Computed values

F on IrSi(011) (b < a < c), Si-terminated and precovered with 5.1 Cl adatoms/nm², 1.57 nm² cell; RPBE//rev-vdW-DF2 (remark: the same calculation in rev-vdW-DF2 missed its lab check on clean surfaces); adsorption energy (negative if bound): -3.95 eV; change in adsorption energy from the clean surface (positive if weaker): 1.15 eV
EtSH adsorbed on fluorinated bixbyite Y2O3(111), with 9.3 F per nm², coverage 0.52 per nm², intact; HSE06-D3//r2SCAN+rVV10 (remark: not checked against measurements; one of several forms of this termination); adsorption energy (negative if bound): -0.81 eV
AlI adsorbate on the aluminum-terminated (110) face of Al$_3$Ta already covered by 17.2 additional aluminum atoms per square nanometer, 1.4 nm² cell; r2SCAN+rVV10//rev-vdW-DF2 (remark: the same calculation in rev-vdW-DF2 missed its lab check on clean surfaces); adsorption energy (negative if bound): -2.23 eV
CH3 adsorbed on Al-terminated γ-TiAl(110) precovered with 8.8 Cl per nm², 1.37 nm² cell; RPBE//rev-vdW-DF2 (remark: the same calculation in rev-vdW-DF2 missed its lab check on clean surfaces; the surface itself rearranges; the layer has a lower arrangement that the search missed; the search may have missed a lower arrangement of the layer; may include a further rebuilding of the surface; the layer is metastable); adsorption energy (negative if bound): -1.84 eV
HCHO on acac-precovered Mo(110) (2.3 acac/nm²), 1.75 nm² cell, acac: acetylacetonate; optB88-vdW//rev-vdW-DF2 (remark: the same calculation in rev-vdW-DF2 missed its lab check on clean surfaces; the layer has a lower arrangement that the search missed); adsorption energy (negative if bound): -1.79 eV
atomic Cl adsorbed on Co/Si-terminated CoSi(100) precovered with 3.2 Me-amd per nm², 1.56 nm² cell, Me-amd: N,N'-dimethylacetamidinate; RPBE//rev-vdW-DF2 (remark: the same calculation in rev-vdW-DF2 missed its lab check on clean surfaces; the layer rearranges into a lower form than its reference); adsorption energy (negative if bound): -2.84 eV
1,3-cyclohexadiene adsorbed on Rh(111) precovered with 3.0 CH$_2$CHCH$_2$ per nm², 1.01 nm² cell, chd: 1,3-cyclohexadiene; optB88-vdW//rev-vdW-DF2 (remark: the same calculation in rev-vdW-DF2 missed its lab check on clean surfaces; the layer rearranges into a higher form than its reference, and a lower one may exist); adsorption energy (negative if bound): -1.11 eV; change in adsorption energy from the clean surface (positive if weaker): 1.19 eV
MgCp2 adsorbed on bare In0.5Ga0.5As(110), coverage 0.69 per nm², intact; r2SCAN+rVV10 (remark: this method missed its lab check; partly dissociated, with a bond stretched by over 18%; the alloy is an ordered stand-in); adsorption energy (negative if bound): -1.03 eV